With harmonic transition-state theory on RPBE//rev-vdW-DF2, we obtain for the reaction Ru(C6H6)(chd)* → Ru(cyclo[CH2CHCHCHCHCH])(C6H6)* + H* on Ru(10-15) precovered with 5.9 CO per nm² (1.69 nm² cell, chd: 1,3-cyclohexadiene) (remark: an adsorbate's ring lies on the surface, and has nearly left its metal; may be too fast, as any rise to the separated fragments isn't counted) a decadic logarithm of the forward rate coefficient in s⁻¹ at 200 °C of 3.2, a decadic logarithm of the forward rate coefficient in s⁻¹ at 300 °C of 4.9 and a decadic logarithm of the forward rate coefficient in s⁻¹ at 400 °C of 6.1.
Calculations on the reaction AlH3(N(CH3)3)* → AlH3* + N(CH3)3* on Al/Ir-terminated IrAl(110) precovered with 9.8 F per nm² (slab area 1.02 × 10⁻¹⁴ cm² per cell) with harmonic transition-state theory on rev-vdW-DF2 (remark: this method missed its lab check on clean surfaces' barriers; the surface itself rearranges; a bond is so stretched that an adsorbate may be little more than its pieces; the layer rearranges into a lower form than its reference; it may split as it lands; the layer has a lower arrangement that the search missed; counts from the reactant's rearranged layer; the search may have missed a lower arrangement of the layer; may include a further rebuilding of the surface; no saddle was found on the path; may be too fast, as any rise to the separated fragments isn't counted) yield a decadic logarithm of the forward rate coefficient in s⁻¹ at 200 °C of 6.1, a decadic logarithm of the forward rate coefficient in s⁻¹ at 300 °C of 7.8 and a decadic logarithm of the forward rate coefficient in s⁻¹ at 400 °C of 9.0.
With harmonic transition-state theory on r2SCAN+rVV10//rev-vdW-DF2, we obtain for the reaction (Cp)* → CHCHCHCHCH* on Al/Ru-terminated RuAl(110) (remark: the same calculation in rev-vdW-DF2 missed its lab check on barriers; the slab's lower magnetic state isn't used) a decadic logarithm of the forward rate coefficient in s⁻¹ at 200 °C of 4.7, a decadic logarithm of the forward rate coefficient in s⁻¹ at 300 °C of 6.1, a decadic logarithm of the forward rate coefficient in s⁻¹ at 400 °C of 7.1 and a base-10 logarithm of the reverse reaction rate constant in s⁻¹ at 300 °C of 6.5.
Calculations on the reaction RhCl(CO)2* → RhCl(CO)* + CO* on Si-terminated MnP-type RhSi(011) (axes b < a < c) precovered with 3.8 N(CH3)2 per nm² (slab area 1.58 × 10⁻¹⁴ cm² per cell) with harmonic transition-state theory on RPBE//rev-vdW-DF2 (remark: may be too fast, as any rise to the separated fragments isn't counted) yield a decadic logarithm of the forward rate coefficient in s⁻¹ at 200 °C of 2.4, a decadic logarithm of the forward rate coefficient in s⁻¹ at 300 °C of 4.3, a decadic logarithm of the forward rate coefficient in s⁻¹ at 400 °C of 5.6 and a log10 of the reactive sticking probability at 300 °C, assuming no blocking by the layer of -8.1.
Calculations on the reaction of 1,3-cyclohexadiene (chd*) to cyclo[CH<sub>2</sub>CHCHCHCHCH]* + H* on Cl-covered Mo(110) with 8.0 Cl per nm² (1.12 nm² cell, chd: 1,3-cyclohexadiene) with harmonic transition-state theory on RPBE//rev-vdW-DF2 (remark: the barrier may be too low, as DFT didn't follow the whole path; may be too fast, as any rise to the separated fragments isn't counted; the reactant is unbound in this method, so this means little) yield a decadic logarithm of the forward rate coefficient in s⁻¹ at 200 °C of -5.7, a decadic logarithm of the forward rate coefficient in s⁻¹ at 300 °C of -2.6 and a decadic logarithm of the forward rate coefficient in s⁻¹ at 400 °C of -0.4.
With harmonic transition-state theory on r2SCAN+rVV10//rev-vdW-DF2, we obtain for the surface reaction N<sub>2</sub>O(ads) → N<sub>2</sub>(ads) + O(ads) on Cp-covered Ir(111) (1.9 Cp nm⁻²) (slab area 1.61 × 10⁻¹⁴ cm² per cell) (remark: the same calculation in rev-vdW-DF2 missed its lab check on clean surfaces' barriers; the layer rearranges into a lower form than its reference; the layer has a lower arrangement that the search missed; counts from the reactant's rearranged layer; the top may be too high, as its layer is in a higher form than the reactant's) a decadic logarithm of the forward rate coefficient in s⁻¹ at 200 °C of 11.6, a decadic logarithm of the forward rate coefficient in s⁻¹ at 300 °C of 11.9 and a decadic logarithm of the forward rate coefficient in s⁻¹ at 400 °C of 12.1.
With harmonic transition-state theory on RPBE//rev-vdW-DF2, we obtain for the reaction Co(CH3C(O)CC(CH3)O)(acac)2* → Co(acac)2* + CH3C(O)CC(CH3)O* on Co/Si-terminated CoSi2(110) (acac: acetylacetonate) (remark: the barrier may be too low, as DFT didn't follow the whole path; the saddle is mainly another motion than the bond's breaking) a decadic logarithm of the forward rate coefficient in s⁻¹ at 200 °C of 12.9, a decadic logarithm of the forward rate coefficient in s⁻¹ at 300 °C of 12.9 and a decadic logarithm of the forward rate coefficient in s⁻¹ at 400 °C of 12.9.
With harmonic transition-state theory on rev-vdW-DF2, we obtain for the reaction Al(CH<sub>3</sub>CH(CH<sub>2</sub>)CH<sub>3</sub>)3* + CuCl* → Al(CH<sub>3</sub>CH(CH<sub>2</sub>)CH<sub>3</sub>)3Cl* + Cu* on Al/Cu-terminated η2-CuAl(001) (axes b < c < a) (remark: this method missed its lab check on barriers; a pose with a barely broken bond is lower; only an estimate, as no saddle converged) a log10 of the forward rate coefficient in s⁻¹ per surface site at 200 °C, for unit coverages of the reactants of -5.1, a log10 of the forward rate coefficient in s⁻¹ per surface site at 300 °C, for unit coverages of the reactants of -2.1 and a log10 of the forward rate coefficient in s⁻¹ per surface site at 400 °C, for unit coverages of the reactants of 0.0.
Calculations on the decomposition of AlCl3* to AlCl2* + Cl* over Al/Ni-terminated NiAl(110) in the presence of coadsorbed CO (8.5 nm⁻²) (periodic surface cell of 0.94 square nanometres) with harmonic transition-state theory on optB88-vdW//rev-vdW-DF2 (remark: the same calculation in rev-vdW-DF2 missed its lab check on clean surfaces' barriers; the barrier may be too high, as the path starts above the reactants' lowest state; the saddle has no imaginary mode on a rigid slab; may be too fast, as any rise to the separated fragments isn't counted) yield a decadic logarithm of the forward rate coefficient in s⁻¹ at 200 °C of 7.4, a decadic logarithm of the forward rate coefficient in s⁻¹ at 300 °C of 8.2 and a decadic logarithm of the forward rate coefficient in s⁻¹ at 400 °C of 8.8.
Calculations on the reaction Ta(NH2)(Cp)* → Ta(NH2)* + (Cp)* on N-terminated ε-TaN(10-11) with harmonic transition-state theory on RPBE//rev-vdW-DF2 (remark: the saddle has no imaginary mode on a rigid slab; the surface itself rearranges) yield a decadic logarithm of the forward rate coefficient in s⁻¹ at 200 °C of -10.9, a decadic logarithm of the forward rate coefficient in s⁻¹ at 300 °C of -6.7, a decadic logarithm of the forward rate coefficient in s⁻¹ at 400 °C of -3.7 and a log₁₀(k_−1/s⁻¹), reverse step, per site with θ = 1 for each reacting adsorbate, T = 300 °C of 3.5.
Calculations on the surface reaction SiH<sub>3</sub>SiH<sub>2</sub>SiH<sub>2</sub>* → SiH<sub>3</sub>SiH<sub>2</sub>* + SiH<sub>2</sub>* on the Si termination of HfSi(210) indexed with b < c < a with harmonic transition-state theory on r2SCAN+rVV10//rev-vdW-DF2 (remark: the same calculation in rev-vdW-DF2 missed its lab check on barriers; an adsorbate has partly split; the saddle has no imaginary mode on a rigid slab) yield a decadic logarithm of the forward rate coefficient in s⁻¹ at 200 °C of 10.7, a decadic logarithm of the forward rate coefficient in s⁻¹ at 300 °C of 11.1, a decadic logarithm of the forward rate coefficient in s⁻¹ at 400 °C of 11.4 and a log₁₀(k_−1/s⁻¹), reverse step, per site with θ = 1 for each reacting adsorbate, T = 300 °C of 7.9.
Calculations on the reaction Ni(dmap)2* → Ni(CH3N(CH3)CHCH(CH3)O)(dmap)* + H* on Ni/Si-terminated NiSi(111) precovered with 1.3 dmap per nm² (1.54 nm² cell, dmap: 1-dimethylamino-2-propoxide) with harmonic transition-state theory on optB88-vdW//rev-vdW-DF2 (remark: the same calculation in rev-vdW-DF2 missed its lab check on clean surfaces' barriers; may be too fast, as any rise to the separated fragments isn't counted; further bonds break past the saddle) yield a decadic logarithm of the forward rate coefficient in s⁻¹ at 200 °C of -3.4, a decadic logarithm of the forward rate coefficient in s⁻¹ at 300 °C of -0.4, a decadic logarithm of the forward rate coefficient in s⁻¹ at 400 °C of 1.7 and a log10 of the reactive sticking probability at 300 °C, assuming no blocking by the layer of 0.0.
Calculations on the reaction of adsorbed MoCl<sub>5</sub> with adsorbed SiCl<sub>3</sub> to adsorbed MoCl<sub>4</sub> and adsorbed SiCl<sub>4</sub> on Mo/Si-terminated tetragonal MoSi<sub>2</sub>(110) with harmonic transition-state theory on r2SCAN+rVV10//rev-vdW-DF2 (remark: the same calculation in rev-vdW-DF2 missed its lab check on barriers) yield a log10 of the forward rate coefficient in s⁻¹ per surface site at 200 °C, for unit coverages of the reactants of 4.8, a log10 of the forward rate coefficient in s⁻¹ per surface site at 300 °C, for unit coverages of the reactants of 6.2, a log10 of the forward rate coefficient in s⁻¹ per surface site at 400 °C, for unit coverages of the reactants of 7.3 and a log₁₀(k_−1/s⁻¹), reverse step, per site with θ = 1 for each reacting adsorbate, T = 300 °C of 4.9.
Calculations on the W(110) surface reaction step Al(CH<sub>3</sub>)<sub>3</sub>F(s) + WOF<sub>3</sub>(s) → Al(CH<sub>3</sub>)<sub>2</sub>F(s) + WO(CH<sub>3</sub>)F<sub>3</sub>(s), with (s) denoting an adsorbed surface species with harmonic transition-state theory on optB88-vdW//rev-vdW-DF2 (remark: the same calculation in rev-vdW-DF2 missed its lab check on barriers; a pose with a barely broken bond is lower; a lower path, on which other bonds change too, may exist; further bonds break past the saddle) yield a log10 of the forward rate coefficient in s⁻¹ per surface site at 200 °C, for unit coverages of the reactants of -1.5, a log10 of the forward rate coefficient in s⁻¹ per surface site at 300 °C, for unit coverages of the reactants of 1.1 and a log10 of the forward rate coefficient in s⁻¹ per surface site at 400 °C, for unit coverages of the reactants of 2.9.
Calculations on the reaction Hf(CH3O)* → Hf* + CH3O* on Hf/N-terminated HfN(100) with harmonic transition-state theory on optB88-vdW//rev-vdW-DF2 (remark: the same calculation in rev-vdW-DF2 missed its lab check on barriers) yield a decadic logarithm of the forward rate coefficient in s⁻¹ at 200 °C of -1.1, a decadic logarithm of the forward rate coefficient in s⁻¹ at 300 °C of 1.2, a decadic logarithm of the forward rate coefficient in s⁻¹ at 400 °C of 2.9 and a log₁₀(k_−1/s⁻¹), reverse step, per site with θ = 1 for each reacting adsorbate, T = 300 °C of 6.8.
With harmonic transition-state theory on optB88-vdW//rev-vdW-DF2, we obtain for dissociation of adsorbed SiCl<sub>4</sub> into adsorbed SiCl<sub>3</sub> and adsorbed Cl on Ni-terminated δ-Ni<sub>2</sub>Si(100), axes ordered b < a < c, at a CO precoverage of 5.7 nm⁻² (slab area 1.05 × 10⁻¹⁴ cm² per cell) (remark: the same calculation in rev-vdW-DF2 missed its lab check on clean surfaces' barriers; the layer rearranges into a higher form than its reference, and a lower one may exist; may be too fast, as any rise to the separated fragments isn't counted) a decadic logarithm of the forward rate coefficient in s⁻¹ at 200 °C of 4.6, a decadic logarithm of the forward rate coefficient in s⁻¹ at 300 °C of 5.8 and a decadic logarithm of the forward rate coefficient in s⁻¹ at 400 °C of 6.7.
With harmonic transition-state theory on RPBE//rev-vdW-DF2, we obtain for the surface reaction RhCl(PF3)2_ads → Rh(PF3)2_ads + Cl_ads on Rh(211) with 4.5 × 10¹⁴ cm⁻² of preadsorbed Si (periodic surface cell of 1.78 square nanometres) (remark: a bond is so stretched that an adsorbate may be little more than its pieces; it may split as it lands; the barrier may be far too high, as the path may not begin at the reactant's lowest pose; the barrier may be far too high, as the top wasn't joined to the reactant; no saddle, as the path falls straight to the products; may be too fast, as any rise to the separated fragments isn't counted) a decadic logarithm of the forward rate coefficient in s⁻¹ at 200 °C of 8.8, a decadic logarithm of the forward rate coefficient in s⁻¹ at 300 °C of 9.5 and a decadic logarithm of the forward rate coefficient in s⁻¹ at 400 °C of 9.9.
With harmonic transition-state theory on RPBE//rev-vdW-DF2, we obtain for the reaction HCO* → CH* + O* on Si-terminated ZrSi2(021) (axes c < a < b) (remark: no saddle was found on the path) a decadic logarithm of the forward rate coefficient in s⁻¹ at 200 °C of 5.7, a decadic logarithm of the forward rate coefficient in s⁻¹ at 300 °C of 7.0, a decadic logarithm of the forward rate coefficient in s⁻¹ at 400 °C of 8.0 and a log₁₀(k_−1/s⁻¹), reverse step, per site with θ = 1 for each reacting adsorbate, T = 300 °C of -8.7.
Calculations on the reaction CHC* → CH* + C* on Al/Cu-terminated θ-CuAl2(101) with harmonic transition-state theory on rev-vdW-DF2 (remark: this method missed its lab check on barriers; the saddle has no imaginary mode on a rigid slab; the surface itself rearranges) yield a decadic logarithm of the forward rate coefficient in s⁻¹ at 200 °C of 0.8, a decadic logarithm of the forward rate coefficient in s⁻¹ at 300 °C of 3.0 and a decadic logarithm of the forward rate coefficient in s⁻¹ at 400 °C of 4.5.
Calculations on SiH<sub>3</sub>CH<sub>3</sub>* → SiH<sub>2</sub>CH<sub>3</sub>* + H* over RuSi(110) in the CsCl structure type, Ru/Si-terminated, carrying 2.1 TMM/nm² (0.97 nm² cell, tmm: trimethylenemethane) with harmonic transition-state theory on optB88-vdW//rev-vdW-DF2 (remark: the same calculation in rev-vdW-DF2 missed its lab check on clean surfaces' barriers; it may split as it lands) yield a decadic logarithm of the forward rate coefficient in s⁻¹ at 200 °C of 9.2, a decadic logarithm of the forward rate coefficient in s⁻¹ at 300 °C of 9.9 and a decadic logarithm of the forward rate coefficient in s⁻¹ at 400 °C of 10.3.
Calculations on the reaction Ti(CH3NCH2)(N(CH3)2)2(Cp)* → Ti(N(CH3)2)2(Cp)* + CH3NCH2* on Si-terminated TiSi(210) (axes b < c < a) with harmonic transition-state theory on RPBE//rev-vdW-DF2 (remark: the barrier may be too low, as DFT didn't follow the whole path) yield a decadic logarithm of the forward rate coefficient in s⁻¹ at 200 °C of 12.0, a decadic logarithm of the forward rate coefficient in s⁻¹ at 300 °C of 12.1, a decadic logarithm of the forward rate coefficient in s⁻¹ at 400 °C of 12.2 and a log₁₀(k_−1/s⁻¹), reverse step, per site with θ = 1 for each reacting adsorbate, T = 300 °C of 2.6.
Calculations on the reaction Ti(CH3)Cl3* → TiCl3* + CH3* on Si-terminated C54-TiSi2(111) precovered with 5.9 I per nm² (1.36 nm² cell) with harmonic transition-state theory on rev-vdW-DF2 (remark: this method missed its lab check on clean surfaces' barriers; an adsorbed state may be short-lived; the layer has a lower arrangement that the search missed; only an estimate, as no saddle converged; may be too fast, as any rise to the separated fragments isn't counted) yield a decadic logarithm of the forward rate coefficient in s⁻¹ at 200 °C of 5.8, a decadic logarithm of the forward rate coefficient in s⁻¹ at 300 °C of 6.7 and a decadic logarithm of the forward rate coefficient in s⁻¹ at 400 °C of 7.4.
With harmonic transition-state theory on r2SCAN+rVV10//rev-vdW-DF2, we obtain for the reaction Pt(CH3)2(CO)2* → Pt(CH2)(CH3)(CO)2* + H* on Si-terminated PtSi(011) (axes b < a < c) precovered with 2.5 H per nm² (slab area 1.58 × 10⁻¹⁴ cm² per cell) (remark: the same calculation in rev-vdW-DF2 missed its lab check on clean surfaces' barriers; it may split as it lands; may be too fast, as any rise to the separated fragments isn't counted) a decadic logarithm of the forward rate coefficient in s⁻¹ at 200 °C of 0.0, a decadic logarithm of the forward rate coefficient in s⁻¹ at 300 °C of 2.2 and a decadic logarithm of the forward rate coefficient in s⁻¹ at 400 °C of 3.8.
Calculations on the reaction MoI<sub>2</sub>* + H* → MoI* + HI* on Si-terminated Mo<sub>5</sub>Si<sub>3</sub>(110) with harmonic transition-state theory on rev-vdW-DF2 (remark: this method missed its lab check on barriers; the path's real top is probably higher; only an estimate, as no saddle converged) yield a log10 of the forward rate coefficient in s⁻¹ per surface site at 200 °C, for unit coverages of the reactants of -15.7, a log10 of the forward rate coefficient in s⁻¹ per surface site at 300 °C, for unit coverages of the reactants of -10.6, a log10 of the forward rate coefficient in s⁻¹ per surface site at 400 °C, for unit coverages of the reactants of -7.0 and a log₁₀(k_−1/s⁻¹), reverse step, per site with θ = 1 for each reacting adsorbate, T = 300 °C of 11.4.
Calculations on the reaction Al(MeCp)I2* → Al(MeCp)I* + I* on Al-terminated D023-ZrAl3(110) with harmonic transition-state theory on r2SCAN+rVV10//rev-vdW-DF2 (remark: the same calculation in rev-vdW-DF2 missed its lab check on barriers) yield a decadic logarithm of the forward rate coefficient in s⁻¹ at 200 °C of 11.2, a decadic logarithm of the forward rate coefficient in s⁻¹ at 300 °C of 11.5, a decadic logarithm of the forward rate coefficient in s⁻¹ at 400 °C of 11.7, a log₁₀(k_−1/s⁻¹), reverse step, per site with θ = 1 for each reacting adsorbate, T = 300 °C of 8.0 and a log10 of the probability of reaction per surface impingement from the gas at 300 °C of 0.0.
Calculations on the elementary step Ti(CH<sub>3</sub>CH(CH<sub>2</sub>)O)* ⟶ Ti* + CH<sub>3</sub>CH(CH<sub>2</sub>)O* on Si/Ti-terminated Ti<sub>5</sub>Si<sub>3</sub>(0001) with harmonic transition-state theory on RPBE//rev-vdW-DF2 (remark: the barrier may be too low, as DFT didn't follow the whole path) yield a decadic logarithm of the forward rate coefficient in s⁻¹ at 200 °C of -0.4, a decadic logarithm of the forward rate coefficient in s⁻¹ at 300 °C of 1.9 and a decadic logarithm of the forward rate coefficient in s⁻¹ at 400 °C of 3.5.
With harmonic transition-state theory on RPBE//rev-vdW-DF2, we obtain for the reaction Al(CH<sub>3</sub>)<sub>3</sub>* → Al(CH<sub>3</sub>)<sub>2</sub>* + CH<sub>3</sub>* on Al/Sc-terminated Al<sub>3</sub>Sc(111) precovered with 7.7 Br per nm² (slab area 1.16 × 10⁻¹⁴ cm² per cell) (remark: may be too fast, as any rise to the separated fragments isn't counted; the reactant is unbound in this method, so this means little) a decadic logarithm of the forward rate coefficient in s⁻¹ at 200 °C of -20.8, a decadic logarithm of the forward rate coefficient in s⁻¹ at 300 °C of -15.5 and a decadic logarithm of the forward rate coefficient in s⁻¹ at 400 °C of -11.8.
With harmonic transition-state theory on r2SCAN+rVV10//rev-vdW-DF2, we obtain for the reaction HCl* + O* → OH* + Cl* on Mo/N-terminated β-Mo2N(001) (remark: the same calculation in rev-vdW-DF2 missed its lab check on barriers; no saddle, as the path falls straight to the products) a log10 of the forward rate coefficient in s⁻¹ per surface site at 200 °C, for unit coverages of the reactants of 11.1, a log10 of the forward rate coefficient in s⁻¹ per surface site at 300 °C, for unit coverages of the reactants of 11.2, a log10 of the forward rate coefficient in s⁻¹ per surface site at 400 °C, for unit coverages of the reactants of 11.2 and a log₁₀(k_−1/s⁻¹), reverse step, per site with θ = 1 for each reacting adsorbate, T = 300 °C of -2.4.
With harmonic transition-state theory on RPBE//rev-vdW-DF2, we obtain for the reaction MoF5* → MoF4* + F* on Si-terminated Mo3Si(110) precovered with 17.7 Mo per nm² (1.35 nm² cell) (remark: an adsorbed state may be short-lived; it may split as it lands; may be too fast, as any rise to the separated fragments isn't counted; further bonds break past the saddle) a decadic logarithm of the forward rate coefficient in s⁻¹ at 200 °C of 12.4, a decadic logarithm of the forward rate coefficient in s⁻¹ at 300 °C of 12.4 and a decadic logarithm of the forward rate coefficient in s⁻¹ at 400 °C of 12.4.
Calculations on the elementary step CH<sub>3</sub>CNCH<sub>3</sub>* + * → CH<sub>3</sub>NCCH<sub>2</sub>* + H* on Ni<sub>2</sub>Al<sub>3</sub>(10-11) with Al termination with harmonic transition-state theory on optB88-vdW//rev-vdW-DF2 (remark: the same calculation in rev-vdW-DF2 missed its lab check on barriers) yield a decadic logarithm of the forward rate coefficient in s⁻¹ at 200 °C of 1.9, a decadic logarithm of the forward rate coefficient in s⁻¹ at 300 °C of 3.9, a decadic logarithm of the forward rate coefficient in s⁻¹ at 400 °C of 5.2 and a log₁₀(k_−1/s⁻¹), reverse step, per site with θ = 1 for each reacting adsorbate, T = 300 °C of 0.9.
With harmonic transition-state theory on rev-vdW-DF2, we obtain for the reaction SiH2Cl2* → SiH2Cl* + Cl* on Si-terminated TaSi2(10-12) precovered with 7.9 Br per nm² (1.53 nm² cell) (remark: this method missed its lab check on clean surfaces' barriers; the surface itself rearranges; an adsorbed state may be short-lived; it may split as it lands; the layer has a lower arrangement that the search missed; the layer rearranges into a higher form than its reference, and a lower one may exist; may include a further rebuilding of the surface; only an estimate, as no saddle converged) a decadic logarithm of the forward rate coefficient in s⁻¹ at 200 °C of -13.2, a decadic logarithm of the forward rate coefficient in s⁻¹ at 300 °C of -9.1 and a decadic logarithm of the forward rate coefficient in s⁻¹ at 400 °C of -6.2.